DFT results

## gallium zinc oxide (amorphous, 2 Ga per 1 Zn), O atom (bonded to 1 Ga and 2 Zn; 3.33 Å from the defect) at interstitial H (charge -1; as a hydroxyl; nearest metals Ga at 2.4 Å, Zn at 2.5 Å, Ga at 2.7 Å, Zn at 2.8 Å and Ga at 2.9 Å)
HSE06 on r²SCAN geometries results
remark: such values missed their lab check; a learned potential made the glass; metals trap two of the electrons; includes a lasting rearrangement of the glass
oxygen-17 quadrupolar coupling C_Q: 4.53 MHz

## amorphous In-Ga oxide (In:Ga = 1:1), O atom (bonded to 2 In and 1 Ga; 3.24 Å from the defect) (the lower in coupling of 2 such) at an O vacancy (charge +2; the missing O was bonded to 1 In and 2 Ga; nearest metals In at 2.4 Å, Ga at 2.9 Å, In at 3.3 Å, Ga at 3.4 Å and Ga at 3.5 Å)
r2SCAN meta-GGA results
remark: such values missed their lab check; a learned potential made the glass; includes a lasting rearrangement of the glass
oxygen-17 quadrupolar coupling C_Q: 5.57 MHz
EFG asymmetry parameter η: 0.53

## amorphous In-Ga-Zn oxide (In:Ga:Zn = 3:1:1), O atom (bonded to 4 In; 3.57 Å from the defect) at an O vacancy (charge 0; the missing O was bonded to 4 In; nearest metals In at 1.8 Å, In at 1.9 Å, In at 2.3 Å, In at 2.8 Å and Zn at 3.8 Å)
r2SCAN meta-GGA results
remark: such values missed their lab check; a learned potential made the glass; the structure isn't a minimum in HSE06; includes a lasting rearrangement of the glass
oxygen-17 quadrupolar coupling C_Q: 2.15 MHz
EFG asymmetry parameter η: 0.40

## amorphous 3:1:2 indium-gallium-zinc oxide, O atom (bonded to 1 In and 3 Zn; 3.10 Å from the defect) at an O vacancy with one H 2.8 Å away (charge -1; as H on metal; the missing O was bonded to 1 In, 1 Ga and 2 Zn; the metals nearest to the vacant site are Ga at 1.5 Å, In at 1.8 Å, Zn at 2.7 Å, Zn at 2.9 Å and Zn at 3.0 Å)
r2SCAN meta-GGA results
remark: such values missed their lab check; a learned potential made the glass; it may ionize in a larger cell; metals trap two of the electrons, and in HSE06 such forms are almost never as stable as charge +1
oxygen-17 quadrupolar coupling C_Q: 4.71 MHz
EFG asymmetry parameter η: 0.28

## amorphous Ga-Zn oxide (Ga:Zn = 1:1), O atom (bonded to 2 Ga and 2 Zn; to 1 Ga and 2 Zn without the defect; 3.30 Å from the defect) at interstitial H (charge -1; as a hydroxyl; nearest metals Zn at 2.2 Å, Zn at 2.3 Å, Ga at 2.4 Å, Ga at 2.5 Å and Zn at 2.6 Å)
HSE06 on r²SCAN geometries results
remark: such values missed their lab check; a learned potential made the glass; metals trap two of the electrons; includes a lasting rearrangement of the glass
oxygen-17 quadrupolar coupling C_Q: -1.96 MHz

## amorphous InGaZnO4 cooled from the melt at 3 K/ps, O atom (of a hydroxyl; neighbours Ga at 1.90 Å (which has 4 O), Zn at 2.03 Å (4 O), Zn at 2.15 Å (5 O); H at 1.022 Å; 1.02 Å from the defect) at interstitial H (charge -1; as a hydroxyl; nearest metals Ga at 2.3 Å, Zn at 2.4 Å, Zn at 2.5 Å, Zn at 2.6 Å and In at 2.6 Å)
LAK on r²SCAN geometries results
remark: such values missed their lab check; a learned potential made the glass; it may ionize in a larger cell; metals trap two of the electrons, and in HSE06 such forms are almost never as stable as charge +1; the sign means little, as η is near 1
oxygen-17 quadrupolar coupling C_Q: -4.00 MHz
EFG asymmetry parameter η: 0.96

## amorphous 5:1:6 indium-gallium-zinc oxide, O atom (bonded to 3 In and 1 Zn; 2.64 Å from the defect) at interstitial H (charge +1; as a hydroxyl; nearest metals In at 2.6 Å, Zn at 2.7 Å, In at 2.8 Å, In at 2.8 Å and Ga at 2.9 Å)
r2SCAN meta-GGA results
remark: such values missed their lab check; a learned potential made the glass
oxygen-17 quadrupolar coupling C_Q: -3.42 MHz
EFG asymmetry parameter η: 0.38

## amorphous 1:4:1 indium-gallium-zinc oxide, O atom (bonded to 3 In; 2.38 Å from the defect) at interstitial H (charge -1; as a hydroxyl; nearest metals Ga at 2.4 Å, In at 2.7 Å, Ga at 3.0 Å, Ga at 3.3 Å and Ga at 3.4 Å)
r2SCAN meta-GGA results
remark: such values missed their lab check; a learned potential made the glass; metals trap two of the electrons, and in HSE06 such forms are almost never as stable as charge +1; includes a lasting rearrangement of the glass
oxygen-17 quadrupolar coupling C_Q: 4.92 MHz
EFG asymmetry parameter η: 0.32

## amorphous Ga2O3, O atom (neighbours Ga at 1.88 Å (which has 4 O), Ga at 1.90 Å (4 O), Ga at 1.94 Å (4 O); 2.56 Å from the defect) at an O vacancy (charge 0; the missing O was bonded to 3 Ga; nearest metals Ga at 1.4 Å, Ga at 1.8 Å, Ga at 2.2 Å, Ga at 2.8 Å and Ga at 3.0 Å)
LAK on r²SCAN geometries results
remark: such values missed their lab check; a learned potential made the glass
oxygen-17 quadrupolar coupling C_Q: 6.10 MHz
EFG asymmetry parameter η: 0.15

## indium gallium oxide (amorphous, 2 In per 1 Ga), O atom (bonded to 3 In; 3.40 Å from the defect) at an O vacancy holding one H (charge +1; as H on metal; the missing O was bonded to 2 In and 1 Ga; nearest metals Ga at 2.0 Å, In at 2.1 Å, In at 2.2 Å, In at 3.4 Å and In at 3.6 Å)
HSE06 on r²SCAN geometries results
remark: such values missed their lab check; a learned potential made the glass; includes a lasting rearrangement of the glass
oxygen-17 quadrupolar coupling C_Q: 6.16 MHz

## a-In2O3, O atom (bonded to 4 In; to 3 In without the defect; 2.45 Å from the defect) at an O vacancy holding one H (charge -1; as H on metal; the missing O was bonded to 3 In; nearest metals In at 1.7 Å, In at 1.9 Å, In at 2.2 Å, In at 3.3 Å and In at 3.7 Å)
HSE06 on r²SCAN geometries results
remark: such values missed their lab check; a learned potential made the glass; the structure isn't a minimum in HSE06; it may ionize in a larger cell; metals trap two of the electrons, and in HSE06 such forms are almost never as stable as charge +1
oxygen-17 quadrupolar coupling C_Q: 2.95 MHz

## amorphous 2:1:1 indium-gallium-zinc oxide, O atom (bonded to 3 In and 1 Zn; 3.64 Å from the defect) at interstitial H (charge +1; as a hydroxyl; nearest metals In at 2.5 Å, In at 2.5 Å, Ga at 2.5 Å, Ga at 2.5 Å and In at 2.9 Å)
r2SCAN meta-GGA results
remark: such values missed their lab check; a learned potential made the glass
oxygen-17 quadrupolar coupling C_Q: -2.23 MHz
EFG asymmetry parameter η: 0.44

## amorphous In-Ga-Zn oxide (In:Ga:Zn = 1:3:6), O atom (neighbours Ga at 1.84 Å (which has 4 O), Zn at 1.87 Å (4 O), Ga at 1.95 Å (3 O); 3.39 Å from the defect) at an O vacancy holding one H (charge -1; as H on metal; the missing O was bonded to 1 Ga and 3 Zn; nearest metals Zn at 1.9 Å, Zn at 2.0 Å, Ga at 2.1 Å, Zn at 2.7 Å and Ga at 2.8 Å)
HSE06 on r²SCAN geometries results
remark: such values missed their lab check; a learned potential made the glass; metals trap two of the electrons, and in HSE06 such forms are almost never as stable as charge +1
oxygen-17 quadrupolar coupling C_Q: 4.99 MHz
EFG asymmetry parameter η: 0.40

## indium zinc oxide (amorphous, 5 In per 1 Zn), O atom (bonded to 2 In and 2 Zn at 1.97 to 2.21 Å), non-defective cell, melt-quench realization 5
LAK on r²SCAN geometries results
remark: such values missed their lab check; a learned potential made the glass
oxygen-17 quadrupolar coupling C_Q: 1.71 MHz

## indium zinc oxide (amorphous, 2 In per 1 Zn), O atom (bonded to 3 In and 1 Zn; 3.60 Å from the defect) at interstitial H (charge -1; as a hydroxyl; nearest metals Zn at 2.5 Å, Zn at 2.6 Å, In at 2.7 Å, In at 2.8 Å and In at 2.9 Å)
r2SCAN meta-GGA results
remark: such values missed their lab check; a learned potential made the glass; metals trap two of the electrons, and in HSE06 such forms are almost never as stable as charge +1; includes a lasting rearrangement of the glass
oxygen-17 quadrupolar coupling C_Q: 2.34 MHz
EFG asymmetry parameter η: 0.55

## amorphous 3:2:1 indium-gallium-zinc oxide, O atom (bonded to 2 In and 2 Ga; 3.62 Å from the defect) at interstitial H (charge -1; as a hydroxyl; nearest metals Ga at 2.5 Å, In at 2.7 Å, In at 2.9 Å, In at 2.9 Å and In at 3.0 Å)
HSE06 on r²SCAN geometries results
remark: such values missed their lab check; a learned potential made the glass; it may ionize in a larger cell; metals trap two of the electrons, and in HSE06 such forms are almost never as stable as charge +1; includes a lasting rearrangement of the glass
oxygen-17 quadrupolar coupling C_Q: 2.43 MHz

## amorphous In-Ga oxide (In:Ga = 3:1), O atom (bonded to 4 In at 2.06 to 2.27 Å), defect-free, quenched sample 5
r²SCAN with semicore states results
remark: such values missed their lab check; a learned potential made the glass
oxygen-17 quadrupolar coupling C_Q: -1.58 MHz

## indium gallium oxide (amorphous, 1 In per 5 Ga), O atom (bonded to 1 In and 2 Ga at 1.80 to 2.18 Å) (the 2nd highest in coupling of 3 such), non-defective cell, melt-quench realization 4
LAK on r²SCAN geometries results
remark: such values missed their lab check; a learned potential made the glass; the sign means little, as η is near 1
oxygen-17 quadrupolar coupling C_Q: -4.89 MHz

## amorphous 2:1:3 indium-gallium-zinc oxide, O atom (bonded to 1 In and 2 Ga; 3.36 Å from the defect) at an O vacancy holding two H (charge +2; as one H on metal and a hydroxyl; the missing O was bonded to 3 In and 1 Zn; nearest metals In at 2.1 Å, In at 2.1 Å, Zn at 2.5 Å, In at 2.6 Å and Zn at 3.2 Å)
HSE06 on r²SCAN geometries results
remark: such values missed their lab check; a learned potential made the glass
oxygen-17 quadrupolar coupling C_Q: 5.13 MHz

## indium zinc oxide (amorphous, 1 In per 5 Zn), O atom (bonded to 1 In and 3 Zn at 1.94 to 2.17 Å), non-defective cell, melt-quench realization 5
LAK on r²SCAN geometries results
remark: such values missed their lab check; a learned potential made the glass
oxygen-17 quadrupolar coupling C_Q: 1.87 MHz

## indium zinc oxide (amorphous, 1 In per 3 Zn), O atom (bonded to 3 In; 3.42 Å from the defect) at an O vacancy holding one H (charge +1; as H on metal; the missing O was bonded to 3 In and 1 Zn; nearest metals In at 2.0 Å, In at 2.3 Å, Zn at 2.6 Å, In at 2.7 Å and In at 3.6 Å)
r2SCAN meta-GGA results
remark: such values missed their lab check; a learned potential made the glass
oxygen-17 quadrupolar coupling C_Q: 4.66 MHz
EFG asymmetry parameter η: 0.30

## gallium zinc oxide (amorphous, 5 Ga per 1 Zn), O atom (bonded to 2 Ga and 1 Zn; 2.68 Å from the defect) at an O vacancy holding one H (charge +1; as H on metal; the missing O was bonded to 2 Ga and 1 Zn; nearest metals Ga at 1.7 Å, Zn at 2.0 Å, Ga at 2.5 Å, Ga at 2.8 Å and Ga at 3.2 Å)
LAK on r²SCAN geometries results
remark: such values missed their lab check; a learned potential made the glass
oxygen-17 quadrupolar coupling C_Q: 5.37 MHz

## amorphous Ga-Zn oxide (Ga:Zn = 1:5), O atom (bonded to 1 Ga and 2 Zn; 2.87 Å from the defect) at an O vacancy (charge +2; the missing O was bonded to 2 Ga and 1 Zn; nearest metals Ga at 2.1 Å, Zn at 2.6 Å, Zn at 3.0 Å, Ga at 3.3 Å and Zn at 3.4 Å)
r2SCAN meta-GGA results
remark: such values missed their lab check; a learned potential made the glass
oxygen-17 quadrupolar coupling C_Q: 5.70 MHz
EFG asymmetry parameter η: 0.61

## amorphous 5:1:3 indium-gallium-zinc oxide, O atom (bonded to 2 In and 2 Zn at 1.97 to 2.27 Å), non-defective cell, melt-quench realization 6
r²SCAN with semicore states results
remark: such values missed their lab check; a learned potential made the glass
oxygen-17 quadrupolar coupling C_Q: 2.36 MHz

## amorphous Ga-Zn oxide (Ga:Zn = 1:2), O atom (neighbours Ga at 1.85 Å (which has 4 O), Zn at 1.90 Å (4 O), Zn at 1.97 Å (4 O); 3.88 Å from the defect) at interstitial H (charge -1; as H on metal; nearest metals Ga at 1.6 Å, Ga at 2.4 Å, Zn at 3.0 Å, Zn at 3.2 Å and Zn at 3.3 Å)
LAK on r²SCAN geometries results
remark: such values missed their lab check; a learned potential made the glass; usually not the lowest form at this charge; includes a lasting rearrangement of the glass
oxygen-17 quadrupolar coupling C_Q: -6.06 MHz
EFG asymmetry parameter η: 0.70

## amorphous 2:3:1 indium-gallium-zinc oxide, O atom (bonded to 3 In and 1 Zn; 2.71 Å from the defect) at an O vacancy with one H 3.4 Å away (charge -1; as H on metal; the missing O was bonded to 2 In, 1 Ga and 1 Zn; the metals nearest to the vacant site are In at 1.5 Å, In at 1.8 Å, In at 2.6 Å, In at 2.8 Å and Ga at 3.4 Å)
r2SCAN meta-GGA results
remark: such values missed their lab check; a learned potential made the glass; metals trap two of the electrons, and in HSE06 such forms are almost never as stable as charge +1
oxygen-17 quadrupolar coupling C_Q: -2.38 MHz
EFG asymmetry parameter η: 0.17

## indium zinc oxide (amorphous, 1 In per 1 Zn), O atom (bonded to 1 In and 2 Zn; 3.67 Å from the defect) at an O vacancy with one H 2.2 Å away (charge -1; as H on metal; the missing O was bonded to 2 In and 1 Zn; the metals nearest to the vacant site are Zn at 1.7 Å, In at 1.7 Å, In at 1.9 Å, Zn at 3.1 Å and Zn at 3.5 Å)
LAK on r²SCAN geometries results
remark: such values missed their lab check; a learned potential made the glass; it may ionize in a larger cell; metals trap two of the electrons, and in HSE06 such forms are almost never as stable as charge +1
oxygen-17 quadrupolar coupling C_Q: 3.46 MHz

## indium zinc oxide (amorphous, 1 In per 2 Zn), O atom (bonded to 4 Zn at 1.95 to 2.12 Å), non-defective cell, melt-quench realization 7
LAK on r²SCAN geometries results
remark: such values missed their lab check; a learned potential made the glass
oxygen-17 quadrupolar coupling C_Q: 4.26 MHz

## indium gallium oxide (amorphous, 1 In per 2 Ga), O atom (bonded to 3 Ga; 3.97 Å from the defect) at an O vacancy holding two H (charge +2; as one H on metal and a hydroxyl; the missing O was bonded to 2 Ga; nearest metals Ga at 1.8 Å, Ga at 2.0 Å, Ga at 2.7 Å, In at 3.3 Å and In at 3.5 Å)
r2SCAN meta-GGA results
remark: such values missed their lab check; a learned potential made the glass
oxygen-17 quadrupolar coupling C_Q: 5.79 MHz
EFG asymmetry parameter η: 0.63

## amorphous 1:2:1 indium-gallium-zinc oxide, O atom (bonded to 1 In and 3 Ga; to 1 In and 2 Ga without the defect; 2.55 Å from the defect) at an O vacancy holding two H (charge +2; as one H on metal and a hydroxyl; the missing O was bonded to 1 In, 1 Ga and 1 Zn; nearest metals Zn at 1.9 Å, Ga at 2.1 Å, In at 2.9 Å, Ga at 3.3 Å and Ga at 3.3 Å)
LAK on r²SCAN geometries results
remark: such values missed their lab check; a learned potential made the glass
oxygen-17 quadrupolar coupling C_Q: 3.40 MHz